Calculated properties

## Ti4RuFe3 (I4/mmm), at 6 GPa
r2SCAN meta-GGA results
remark: doubtful: the average over energy may be far from the value at the Fermi level itself, and can even change the other way
electronic DOS in a window of about ±0.4 eV centered on the Fermi energy: 0.298 states/eV per atom

## WCuS4 (P2/c), at p = 4 GPa
OFR2 results
electronic DOS in a window of about ±0.4 eV centered on the Fermi energy: 0.483 states/eV per atom

## AlPt12Mo3 (P4/mmm), using the Cr3Pt12Al cell parameters
DFT (PBEsol) results
electronic DOS in a window of about ±0.4 eV centered on the Fermi energy: 0.947 states/eV per atom
spin polarization near EF: 11.85 %
largest single-site spin moment (m_max): 1.252 Bohr magnetons

## Sn4ReTa3W4 (Amm2), using the W4ReMo3Sn4 cell parameters
r2SCAN meta-GGA results
electronic DOS in a window of about ±0.4 eV centered on the Fermi energy: 0.503 states/eV per atom

## Sn2NbTaSe6Te2 (P3m1)
HSE06 hybrid DFT results
electronic DOS in a window of about ±0.4 eV centered on the Fermi energy: 0.308 states/eV per atom

## Ta2NbGe3C6 (P3m1)
DFT (PBEsol) results
electronic DOS in a window of about ±0.4 eV centered on the Fermi energy: 0.341 states/eV per atom
arithmetic mean of the Voigt and Reuss shear moduli: 72.63 GPa
aggregate Young's modulus Y (VRH): 193.3 GPa
elastic tensor component C11: 343.0 GPa
elastic tensor component C12: 109.1 GPa
elastic tensor component C13: 111.3 GPa

## WTiS2Se2 (P-3m1)
HISS results
electronic DOS in a window of about ±0.4 eV centered on the Fermi energy: 0.159 states/eV per atom

## RuTaP (Pnma)
BEEF-vdW results
electronic DOS in a window of about ±0.4 eV centered on the Fermi energy: 0.353 states/eV per atom